Compound	Space group	Theory	Result
Sn5InMg4	P4/mmm	DFT (r2SCAN)	ε2 at 3 eV excluding the intraband (Drude) term 8.2; ε2 at 5 eV excluding the intraband (Drude) term 2.2
rock-salt tin monophosphide	-	DFT (r2SCAN)	ε2 at 0.5 eV excluding the intraband (Drude) term 0.00; ε2 at 0.75 eV excluding the intraband (Drude) term 0.00; ε2 at 1 eV excluding the intraband (Drude) term 0.00; ε2 at 1.25 eV excluding the intraband (Drude) term 0.03; ε2 at 1.5 eV excluding the intraband (Drude) term 1.3; ε2 at 2 eV excluding the intraband (Drude) term 40
AuIrHf4	P4/mmm	DFT (r2SCAN)	ε2 at 3 eV excluding the intraband (Drude) term 16; ε2 at 5 eV excluding the intraband (Drude) term 11
TiSc4N4	I4/m	DFT (r2SCAN)	ε2 at 3 eV excluding the intraband (Drude) term 3.3; ε2 at 5 eV excluding the intraband (Drude) term 4.4
CuK2Te2	C2/m	r2SCAN+rVV10	ε2 at 3 eV excluding the intraband (Drude) term 0.24; ε2 at 5 eV excluding the intraband (Drude) term 5.2
Co3Al9Si	P63/mmc	DFT (r2SCAN)	ε2 at 3 eV excluding the intraband (Drude) term 20; ε2 at 5 eV excluding the intraband (Drude) term 11
Pt2AgAu	P4mm	DFT (r2SCAN)	ε2 at 3 eV excluding the intraband (Drude) term 11; ε2 at 5 eV excluding the intraband (Drude) term 4.9
Y8As3PS3	R-3m	DFT (r2SCAN)	ε2 at 3 eV excluding the intraband (Drude) term 6.0; ε2 at 5 eV excluding the intraband (Drude) term 7.3
Cr4W3V	P4/mmm	DFT (r2SCAN)	ε2 at 3 eV excluding the intraband (Drude) term 26; ε2 at 5 eV excluding the intraband (Drude) term 19
AlAg3Sr2Ge4	P-4m2	DFT (r2SCAN)	ε2 at 0.5 eV excluding the intraband (Drude) term 41; ε2 at 0.75 eV excluding the intraband (Drude) term 26; ε2 at 1 eV excluding the intraband (Drude) term 17; ε2 at 1.25 eV excluding the intraband (Drude) term 10; ε2 at 1.5 eV excluding the intraband (Drude) term 8.3; ε2 at 2 eV excluding the intraband (Drude) term 14
InZn2Sc2	P4/mbm	DFT (r2SCAN)	ε2 at 0.5 eV excluding the intraband (Drude) term 53; ε2 at 0.75 eV excluding the intraband (Drude) term 30; ε2 at 1 eV excluding the intraband (Drude) term 29; ε2 at 1.25 eV excluding the intraband (Drude) term 26; ε2 at 1.5 eV excluding the intraband (Drude) term 24; ε2 at 2 eV excluding the intraband (Drude) term 19
titanium aluminide	Pmma	DFT (r2SCAN)	ε2 at 3 eV excluding the intraband (Drude) term 17; ε2 at 5 eV excluding the intraband (Drude) term 10
Pd4Sc3P4	Immm	DFT (r2SCAN)	ε2 at 3 eV excluding the intraband (Drude) term 16; ε2 at 5 eV excluding the intraband (Drude) term 7.6
Cu2Ni7Y3	R-3m	DFT (r2SCAN)	ε2 at 0.5 eV excluding the intraband (Drude) term 98; ε2 at 0.75 eV excluding the intraband (Drude) term 74; ε2 at 1 eV excluding the intraband (Drude) term 55; ε2 at 1.25 eV excluding the intraband (Drude) term 38; ε2 at 1.5 eV excluding the intraband (Drude) term 30; ε2 at 2 eV excluding the intraband (Drude) term 19
Ag7In2Ga2	C2/m	DFT (r2SCAN)	ε2 at 0.5 eV excluding the intraband (Drude) term 106; ε2 at 0.75 eV excluding the intraband (Drude) term 72; ε2 at 1 eV excluding the intraband (Drude) term 54; ε2 at 1.25 eV excluding the intraband (Drude) term 49; ε2 at 1.5 eV excluding the intraband (Drude) term 38; ε2 at 2 eV excluding the intraband (Drude) term 21
Sr2SnBi2	P4/mbm	r2SCAN+rVV10	ε2 at 3 eV excluding the intraband (Drude) term 14; ε2 at 5 eV excluding the intraband (Drude) term 4.9
Sn2Pd5Y2	P4/mmm	DFT (r2SCAN)	ε2 at 3 eV excluding the intraband (Drude) term 11; ε2 at 5 eV excluding the intraband (Drude) term 7.6
Y6Ni2Al	Immm	DFT (r2SCAN)	ε2 at 3 eV excluding the intraband (Drude) term 12; ε2 at 5 eV excluding the intraband (Drude) term 5.1
ZnCu4Si	Cmcm	DFT (r2SCAN)	ε2 at 0.5 eV excluding the intraband (Drude) term 117; ε2 at 0.75 eV excluding the intraband (Drude) term 48; ε2 at 1 eV excluding the intraband (Drude) term 30; ε2 at 1.25 eV excluding the intraband (Drude) term 22; ε2 at 1.5 eV excluding the intraband (Drude) term 15; ε2 at 2 eV excluding the intraband (Drude) term 11
Mg3ZnIn12	P4/mmm	DFT (r2SCAN)	ε2 at 0.5 eV excluding the intraband (Drude) term 135; ε2 at 0.75 eV excluding the intraband (Drude) term 144; ε2 at 1 eV excluding the intraband (Drude) term 113; ε2 at 1.25 eV excluding the intraband (Drude) term 55; ε2 at 1.5 eV excluding the intraband (Drude) term 30; ε2 at 2 eV excluding the intraband (Drude) term 12
In8IrLa2	P4/mmm	DFT (r2SCAN)	ε2 at 3 eV excluding the intraband (Drude) term 9.2; ε2 at 5 eV excluding the intraband (Drude) term 8.8
PaCu4Si3	P4/mmm	DFT (r2SCAN)	ε2 at 0.5 eV excluding the intraband (Drude) term 45; ε2 at 0.75 eV excluding the intraband (Drude) term 28; ε2 at 1 eV excluding the intraband (Drude) term 21; ε2 at 1.25 eV excluding the intraband (Drude) term 23; ε2 at 1.5 eV excluding the intraband (Drude) term 33; ε2 at 2 eV excluding the intraband (Drude) term 23
Sc4CaS6	Cmcm	DFT (r2SCAN)	ε2 at 0.5 eV excluding the intraband (Drude) term 8.5; ε2 at 0.75 eV excluding the intraband (Drude) term 7.5; ε2 at 1 eV excluding the intraband (Drude) term 8.2; ε2 at 1.25 eV excluding the intraband (Drude) term 8.4; ε2 at 1.5 eV excluding the intraband (Drude) term 3.4; ε2 at 2 eV excluding the intraband (Drude) term 1.1
Ga4IrRh2	Cmmm	DFT (r2SCAN)	ε2 at 0.5 eV excluding the intraband (Drude) term 33; ε2 at 0.75 eV excluding the intraband (Drude) term 29; ε2 at 1 eV excluding the intraband (Drude) term 23; ε2 at 1.25 eV excluding the intraband (Drude) term 20; ε2 at 1.5 eV excluding the intraband (Drude) term 16; ε2 at 2 eV excluding the intraband (Drude) term 17
Sr3IrZn	Pmmn	DFT (r2SCAN)	ε2 at 0.5 eV excluding the intraband (Drude) term 31; ε2 at 0.75 eV excluding the intraband (Drude) term 21; ε2 at 1 eV excluding the intraband (Drude) term 23; ε2 at 1.25 eV excluding the intraband (Drude) term 17; ε2 at 1.5 eV excluding the intraband (Drude) term 12; ε2 at 2 eV excluding the intraband (Drude) term 11
InAuAgSc	F-43m	DFT (r2SCAN)	ε2 at 0.5 eV excluding the intraband (Drude) term 11; ε2 at 0.75 eV excluding the intraband (Drude) term 18; ε2 at 1 eV excluding the intraband (Drude) term 17; ε2 at 1.25 eV excluding the intraband (Drude) term 35; ε2 at 1.5 eV excluding the intraband (Drude) term 29; ε2 at 2 eV excluding the intraband (Drude) term 17
Zr2Ir5Ga	Pbam	DFT (r2SCAN)	ε2 at 3 eV excluding the intraband (Drude) term 28; ε2 at 5 eV excluding the intraband (Drude) term 13
Ni4HfSc2Ge4	Immm	DFT (r2SCAN)	ε2 at 3 eV excluding the intraband (Drude) term 14; ε2 at 5 eV excluding the intraband (Drude) term 10
Au2Ag	Cmcm	DFT (r2SCAN)	ε2 at 0.5 eV excluding the intraband (Drude) term 56; ε2 at 0.75 eV excluding the intraband (Drude) term 26; ε2 at 1 eV excluding the intraband (Drude) term 11; ε2 at 1.25 eV excluding the intraband (Drude) term 5.0; ε2 at 1.5 eV excluding the intraband (Drude) term 2.8; ε2 at 2 eV excluding the intraband (Drude) term 1.2
Sn2Y	Cmmm	DFT (r2SCAN)	ε2 at 0.5 eV excluding the intraband (Drude) term 68; ε2 at 0.75 eV excluding the intraband (Drude) term 58; ε2 at 1 eV excluding the intraband (Drude) term 43; ε2 at 1.25 eV excluding the intraband (Drude) term 28; ε2 at 1.5 eV excluding the intraband (Drude) term 22; ε2 at 2 eV excluding the intraband (Drude) term 19
Au5Ba6Ge	Cmmm	DFT (r2SCAN)	ε2 at 0.5 eV excluding the intraband (Drude) term 37; ε2 at 0.75 eV excluding the intraband (Drude) term 33; ε2 at 1 eV excluding the intraband (Drude) term 38; ε2 at 1.25 eV excluding the intraband (Drude) term 19; ε2 at 1.5 eV excluding the intraband (Drude) term 13; ε2 at 2 eV excluding the intraband (Drude) term 6.6
Au2PdNb	P4/mmm	DFT (r2SCAN)	ε2 at 3 eV excluding the intraband (Drude) term 18; ε2 at 5 eV excluding the intraband (Drude) term 5.8